DFT results

Calculations on Ge substituting for N (GeN) (site 2 of 2) in β-NaFeO2-type magnesium silicon nitride (1 out of 16) with vdW-DF-cx (remark: doubtful: it includes the strain energy of another functional's geometry) yield a substitution energy of 7.0 eV. Calculations on Fe substituting for In (site 2 of 2) in Y9In3N2 in P-3m1 (1 in 6) with r2SCAN meta-GGA yield a substitution energy of 2.5 eV. Calculations on Hf substituting for In (HfIn) in InGaS3 in P61 (1 out of 6) with DFT-LDA (remark: doubtful: it includes the strain energy of another functional's geometry) yield a substitution energy of -1.3 eV. Calculations on Ca substituting for La (CaLa) (15-fold site) in La2Zn5Sn in P21/m (1 out of 8) with r2SCAN meta-GGA yield a substitution energy of 0.7 eV. With optB86b-vdW, we obtain for Cd substituting for Cu (4-fold site) in Cu5ZnO8 in I-4m2 (1 in 10) (remark: doubtful: it includes the strain energy of another functional's geometry) a substitution energy of -0.6 eV. Calculations on Sn substituting for Ge (SnGe) in Rb2CdGe in Cmcm (1 out of 8) with r2SCAN meta-GGA yield a substitution energy of -0.3 eV. Calculations on Sn substituting for P in Al8PAs6Sb in Pmm2 (1 in 4) with r2SCAN+SOC (remark: doubtful: it includes the strain energy of another functional's geometry) yield a substitution energy of 2.7 eV. With r2SCAN+rVV10, we obtain for Sn substituting for In (SnIn) (site 1 of 4) in In4GaAl2N7 in Cm (1 out of 8) (remark: doubtful: it includes the strain energy of another functional's geometry) a substitution energy of 0.9 eV. Calculations on Nb substituting for Hf (NbHf) in Ba3Hf2ZrO9 in P-3m1 (1 out of 6) with r2SCAN meta-GGA yield a substitution energy of 3.2 eV. Calculations on Pd substituting for Pt (next to 12 Pt) in RhPt4 in R-3m (1 in 28) with SCAN+rVV10 (remark: doubtful: it includes the strain energy of another functional's geometry) yield a substitution energy of -0.2 eV. Calculations on Be substituting for Al (site 2 of 4) in Al7P2As5 in I-4m2 (1 in 14) with r2SCAN+D3(BJ)-ATM+SOC (remark: doubtful: it includes the strain energy of another functional's geometry) yield a substitution energy of 1.7 eV. With rVV10, we obtain for Re substituting for Ti (ReTi) in ZrTiSe4 in P2/m (1 out of 4) a substitution energy of 3.5 eV. Calculations on Fe substituting for Mo (FeMo) (next to 4 Mo, 1 Ta and 3 Ti) in Ti3TaMo8 in Immm (1 out of 24) with r2SCAN+rVV10 yield a substitution energy of 0.7 eV. With N12, we obtain for Ga substituting for Pb in pyrite-type PbO2 in Pa-3 (1 in 8) a substitution energy of -0.4 eV. Calculations on As substituting for Sb (As_{Sb}) (3-fold site) in potassium vanadium antimonide (KV3Sb5) in P6/mmm (1 out of 15) with TM (remark: doubtful: it includes the strain energy of another functional's geometry) yield a substitution energy of -0.3 eV. With DFT-LDA, we obtain for Li substituting for Hg (LiHg) in mercury selenide (HgSe) in P42/mnm (1 out of 16) (remark: doubtful: it includes the strain energy of another functional's geometry) a substitution energy of -1.0 eV. With HSE06 hybrid DFT, we obtain for S substituting for O (SO) (next to 2 Ir and 1 Mg) in MgIrO4 in Pnc2 (1 out of 16) (remark: doubtful: the cells may be in different spin or electronic states, so their differences needn't come from the stated change) a substitution energy of 0.6 eV. With r2SCAN+D3(BJ), we obtain for Cl substituting for S (ClS) (site 1 of 2) in In8TeS2Se5 in P3m1 (1 out of 6) a substitution energy of 0.8 eV. With DFT (PBEsol), we obtain for O substituting for F (OF) (next to 1 Ga) in MgAg2GaF7 in Imma (1 out of 28) a substitution energy of 2.1 eV. Calculations on Sb substituting for Pb (SbPb) (site 4 of 4) in MgPb4S2Se3 in Cm (1 out of 12) with mBEEF (remark: doubtful: it includes the strain energy of another functional's geometry) yield a substitution energy of 1.7 eV. With mBEEF, we obtain for O substituting for N (ON) (next to 3 Mo and 3 Ru) in Mo2CrRuN4 in P-3m1 (1 out of 16) (remark: doubtful: it includes the strain energy of another functional's geometry) a substitution energy of -3.5 eV. With HSE06 hybrid DFT, we obtain for Na substituting for In (NaIn) in indium monotelluride (InTe) in Fm-3m (1 out of 16) (remark: doubtful: it includes the strain energy of another functional's geometry) a substitution energy of -1.2 eV. With r2SCAN+SOC, we obtain for Ta substituting for Mo (TaMo) in Ti2WMoC3 in P1 (1 out of 4) (remark: doubtful: it includes the strain energy of another functional's geometry) a substitution energy of -0.8 eV. Calculations on Zr substituting for Lu (site 2 of 3) in Lu2Te3 in R-3 (1 in 12) with r2SCAN+D3(BJ)-ATM yield a substitution energy of 1.7 eV.